According to HSE06, platinum incorporated on the hafnium sublattice (Pt(Hf)) in HfZrO4 in Pc (polar orthorhombic phase, Hf and Zr in alternate (001) planes, charge -3, spin 1/2, about C1 symmetry, nucleus: Zr with 7 O at 2.02 to 2.33 Å and 1 Pt at 2.77 Å, 2.77 Å from the atom with the most spin) (remark: hardly checked against measurements for such a metal; this charge is never the stable one; the isotropic part is numerically unsure by about 3 MHz; the isotropic part lacks core polarization) has an isotropic ⁹¹Zr hyperfine coupling a of 2.81 MHz.
According to r2SCAN on HSE06 geometries, C on O's site next to Ta on Zr's site in monoclinic ZrO2 in P21/c (charge 0, spin 1/2, on the O site with 4 Zr at a mean 2.21 Å, about C1 symmetry, nucleus: Zr with 6 O at 2.04 to 2.29 Å and 1 C at 2.35 Å, 2.35 Å from the atom with the most spin) (remark: hardly checked against measurements for such a metal; this charge is never the stable one; the isotropic part is numerically unsure by about 3 MHz; the isotropic part lacks core polarization; in a test radical the isotropic part was over 25% off the all-electron value) has an isotropic ⁹¹Zr hyperfine coupling a of -56.4 MHz.